Q: What does RPBE ΔSCF on r²SCAN+rVV10 geometries give for a C atom (bonded to 3 H and Si; one of 3 alike) of intact adsorbed SiMe3(OEt) on Mo(110) (clean surface) (adsorbed at a surface density of 0.89 × 10¹⁴ per cm²) (remark: its lab check passed, but had no case like this; the hole is probably overscreened in this small cell; a charge-transfer final state, so the main line may lie higher)?
A: The binding energy of the C 1s photoemission line (zero at the Fermi level, calibrated using one measured line) is 285.36 eV.

Task: estimate the PBEsol ΔSCF on r²SCAN+rVV10 geometries result for a C atom (bonded to H and 2 C, and to 2 Ru of the surface; one of 2 alike) of intact adsorbed MgCp2 on bare RuAl(110) surface (adsorbed at a surface density of 1.00 × 10¹⁴ per cm²) (remark: its lab check passed, but had no case like this; partly dissociated, with a bond stretched by over 18%; at best metastable, as a reacted form is lower).
Answer: binding energy of the C 1s photoemission line (zero at the Fermi level, calibrated using one measured line) 284.77 eV

Task: estimate the r²SCAN ΔSCF on r²SCAN+rVV10 geometries result for a C atom (bonded to 3 H and O; one of 3 alike) of intact adsorbed Si(nPr)(OMe)3 on Cu(111) (clean surface) (adsorbed at a surface density of 0.67 × 10¹⁴ per cm²) (remark: its lab check passed, but had no case like this).
Answer: binding energy of the C 1s photoemission line (zero at the Fermi level, calibrated using one measured line) 286.59 eV

Task: estimate the PBEsol ΔSCF on r²SCAN+rVV10 geometries result for a C atom (in C8H20HfN2; bonded to 2 H, N and C; one of 4 alike) of the adsorbed product of the step O-H* + O-Hf(NEt2)3* → (O)2Hf(NEt2)2* + HNEt2 (earlier: Hf(NEt2)4 binds at O-H and loses NEt2 as HNEt2) on a-SiO₂ (4.1 OH/nm²) (adsorbed at a surface density of 0.69 × 10¹⁴ per cm²) (remark: its lab check passed, but had no case like this; one small patch, and a learned potential made the glass; the surface is metastable, as it has a lower form; the product may have lower forms).
Answer: E_B(C 1s) (adsorbate-free surface E_vac = 0, calibrated to one experimental line) 290.55 eV

Task: estimate the r²SCAN ΔSCF on r²SCAN+rVV10 geometries result for a C atom (bonded to 3 H and N; one of 4 alike) of intact adsorbed Hf(NEtMe)4 on Ru(0001) (clean surface) (adsorbed at a surface density of 0.63 × 10¹⁴ per cm²) (remark: its lab check passed, but had no case like this).
Answer: binding energy of the C 1s photoemission line (zero at the Fermi level, calibrated using one measured line) 285.39 eV

Q: What does HSE06 ΔSCF on r²SCAN+rVV10 geometries give for a C atom (in C4H12NSi; bonded to 3 H and Si; one of 2 alike) of reacted SiMe3(NMe2) (split into C4H12NSi (on Al and N) and CH3 (on Al)) on bare AlN(101̄0) surface (adsorbed at a surface density of 1.08 × 10¹⁴ per cm²) (remark: its lab check passed, but had no case like this; other products may be lower)?
A: The E_B(C 1s) (adsorbate-free surface E_vac = 0, calibrated to one experimental line) is 289.18 eV.

Task: estimate the r²SCAN ΔSCF on r²SCAN+rVV10 geometries result for a C atom (in C13H17HfO; bonded to 3 H and C; C-C 1.50 Å) of the adsorbed product of the step O-H* + Hf(MeCp)2Me(OMe) → O-Hf(MeCp)2(OMe)* + CH4 on hydroxylated α-Al₂O₃(0001) slab carrying 15.3 bridging OH groups per square nanometer of surface (adsorbed at a surface density of 0.73 × 10¹⁴ per cm²) (remark: its lab check passed, but had no case like this; the product may have lower forms).
Answer: E_B(C 1s) (adsorbate-free surface E_vac = 0, calibrated to one experimental line) 289.26 eV

Q: What does r²SCAN ΔSCF on r²SCAN+rVV10 geometries give for a C atom (bonded to H, 2 C and Sn) of gaseous tris(dimethylamido)(isopropyl)tin (Sn(iPr)(NMe2)3) (isolated molecule)?
A: The carbon 1s ionisation energy referred to the vacuum level and calibrated against one measured line is 289.93 eV, the carbon 1s core-electron binding energy shift (ΔCEBE) from C bonded to 4 H in gaseous CH₄ is -0.91 eV, the initial-state C 1s chemical shift referenced to C bonded to 4 H atoms in the free CH₄ molecule is 1.00 eV and the final-state effect on the C 1s core-electron binding energy shift from C bonded to 4 H in gaseous CH₄ is -1.91 eV.